First-principles data

Y3Pd3Ga8 (No. 71) | r2SCAN | ρ 7.51 g/cm3 | formation energy with respect to competing phases -1 meV per atom | cohesive energy 4.16 eV/atom | N(E_F) 0.37 per eV per atom